[HSE06] rhombohedral AlF3, Ru interstitial (remark: the guest may have taken a host atom's site): nearest-neighbor Ru-F distance (charge state +4) = 1.85 Å, nearest-neighbor Ru-F distance (charge state +3) = 1.93 Å